Simulation summary

Compound, Space group, System, Theory, Remark, Result
crystalline ZnF2, P42/mnm, "etch reaction ZnF2(s) + 2 H(Me2amd)(g) → Zn(Me2amd)2(g) + 2 HF(g) (Me2amd = N,N'-dimethylacetamidinate)", HSE06-D3(BJ)//r2SCAN+rVV10, only r2SCAN+rVV10 has a lab check's verdict, overall reaction energy per atom removed 2.44 eV
"amorphous WO3 surface bearing 4.1 OH groups per square nanometer, a model of the native oxide on W metal", -, "reaction O-H* + Ru(EtCp)2 → O-Ru(EtCp)* + EtCpH (Ru(EtCp)2 = bis(ethylcyclopentadienyl)ruthenium) at a full inhibitor layer of (dimethylamino)trimethylsilane (bound by SiMe3(NMe2) + H* → SiC3H9* + C2H7N; 2.7 per nm²), 1.46 nm² periodic slab, gas held at 10 Pa", transition-state theory on optB88-vdW//r2SCAN+rVV10, not checked against measurements; one patch of a glass that a learned potential made; with estimated vibrations, log10 of the rate constant of desorption of the gaseous product in s⁻¹ (250 °C) 12.2